1. amorphous InGaZnO_x (In/Ga/Zn molar ratio 4/1/1), O atom (bonded to 4 In at 2.13 to 2.29 Å) (the higher in coupling of 2 such), quenched, defect-free, sample ID 4: DFT-r2SCAN (remark: such values missed their lab check; a learned potential made the glass) ¹⁷O quadrupolar coupling constant C_Q 1.17 MHz, quadrupolar asymmetry 0.66
2. amorphous InGaZnO_x (In/Ga/Zn molar ratio 1/4/1), O atom (bonded to 2 Ga and 2 Zn at 1.95 to 2.02 Å), quenched, defect-free, sample ID 2: r2SCAN with semicore states (remark: such values missed their lab check; a learned potential made the glass) ¹⁷O quadrupolar coupling constant C_Q 3.10 MHz
3. amorphous indium gallium oxide with an atomic In:Ga ratio of 1:1, O atom (bonded to 2 In and 1 Ga at 1.84 to 2.19 Å), quenched, defect-free, sample ID 3: DFT-r2SCAN (remark: such values missed their lab check; a learned potential made the glass; the sign means little, as η is near 1) ¹⁷O quadrupolar coupling constant C_Q 5.09 MHz, quadrupolar asymmetry 0.94
4. low-density amorphous structure of InGaZnO4 at 5.53 grams per cubic centimetre, O atom (bonded to 4 In; 3.92 Å from the defect) at an O vacancy (charge 0; the missing O was bonded to 2 In and 1 Ga; nearest metals Ga at 1.2 Å, In at 1.8 Å, In at 2.6 Å, Ga at 3.3 Å and Zn at 3.6 Å): HSE06 on r2SCAN geometries (remark: such values missed their lab check; a learned potential made the glass) ¹⁷O quadrupolar coupling constant C_Q -2.03 MHz
5. amorphous In-Ga oxide (In:Ga = 3:1), O atom (bonded to 2 In and 1 Ga at 1.93 to 2.10 Å), defect-free, quenched sample 2: LAK on r2SCAN geometries (remark: such values missed their lab check; a learned potential made the glass) ¹⁷O quadrupolar coupling constant C_Q 2.52 MHz
6. amorphous InGaZnO_x (In/Ga/Zn molar ratio 1/2/1), O atom (bonded to 1 In and 2 Ga at 1.83 to 2.29 Å), quenched, defect-free, sample ID 3: DFT-r2SCAN (remark: such values missed their lab check; a learned potential made the glass) ¹⁷O quadrupolar coupling constant C_Q 5.03 MHz, quadrupolar asymmetry 0.57
7. amorphous InGaZnO_x (In/Ga/Zn molar ratio 2/1/2), O atom (bonded to 2 Ga and 2 Zn; 3.29 Å from the defect) at interstitial H (charge -1; as a hydroxyl; nearest metals Zn at 2.5 Å, In at 2.6 Å, Ga at 2.6 Å, Zn at 2.6 Å and Zn at 2.7 Å): DFT-r2SCAN (remark: such values missed their lab check; a learned potential made the glass; it may ionize in a larger cell; metals trap two of the electrons, and in HSE06 such forms are almost never as stable as charge +1) ¹⁷O quadrupolar coupling constant C_Q 3.97 MHz, quadrupolar asymmetry 0.67
8. amorphous InGaZnO_x (In/Ga/Zn molar ratio 1/1/2), O atom (bonded to 2 Ga and 1 Zn at 1.82 to 1.99 Å), quenched, defect-free, sample ID 2: HSE06 on r2SCAN geometries (remark: such values missed their lab check; a learned potential made the glass) ¹⁷O quadrupolar coupling constant C_Q 5.77 MHz